Simulation summary

Calculations on the reaction Ru(PhEt)(Et-chd·H)* + H2 → Ru(Et-chd·H)(H2)* + PhEt (with further changes of bonds) on amorphous HfO$_2$ (6.7 OH/nm²) after the reaction O-H* + Ru(PhEt)(Et-chd) → O-Ru(PhEt)(Et-chd·H)* (surface cell area 1.19 nm², p = 10 Pa) with transition-state theory on HSE06-D3(BJ)//r²SCAN+rVV10 (remark: not checked against measurements; a lower path may exist; one patch of a glass that a learned potential made; the precursor's own reaction is doubtful; the saddle covers only part of the step; with estimated vibrations) yield a log10 of the rate constant of the reaction from the adsorbed state in s⁻¹ (250 °C) of -1.0.